Computed values

encounter complex for gas-phase conversion of Al(C₂H₅)F₂ and Zn(C₂H₅)₂ into Al(C₂H₅)₂F and Zn(C₂H₅)F by ligand exchange, singlet state by ωB97X-D3(BJ) => Al–F distance (bond broken in the reaction) 1.72 Å, Mayer bond order (MBO) of the Al–F bond cleaved during the reaction 0.83, Zn–C distance (bond broken in the reaction) 2.12 Å, Mayer bond order (MBO) of the Zn–C bond cleaved during the reaction 0.61, r(Al–C) for the bond made in the reaction 2.13 Å, Mayer bond order of the Al–C bond formed in the reaction 0.50